Calculated properties

Crystal  System  Functional  Remark  Zn 2p3/2 binding energy (referenced to the vacuum level of the adsorbate-free surface, calibrated to one measured line) [eV]
hydroxylated wurtzite ZnO(0001), with 5.6 bridging OH per nm²  surface Zn atom (bonded to 4 O, and to Cl of the adsorbate; 1.2 Å below the adsorbate-free surface's top heavy atom) beside reacted TaCl5 (split into Cl4Ta (on O and Zn) and Cl (on Zn)), coverage 0.92 per nm²  r²SCAN ΔSCF on r²SCAN+rVV10 geometries  its lab check passed, but had no case like this; the slab has an unscreened polarization field; the slab's own field lowers the top's lines by roughly 0.2 eV against the substrate's; its calibration, in a metal, may not carry over; other products may be lower  1024.36